Computed values

HSE06 (relaxed in HSE06) + transition-state theory with r2SCAN prefactors gives O-site vacancy in amorphous quaternary In–Ga–Zn–O, In:Ga:Zn = 3:2:1 (174-atom cell, configuration 4) (remark: a learned potential made the glass; not checked against measurements; corrected for the glass's own relaxation; a lower path may be missing) a lg(D / cm² s⁻¹) at 100 °C for q = +2 of -22.5, a lg(D / cm² s⁻¹) at 200 °C for q = +2 of -18.0, a lg(D / cm² s⁻¹) at 300 °C for q = +2 of -15.0 and a lg(D / cm² s⁻¹) at 400 °C for q = +2 of -12.9.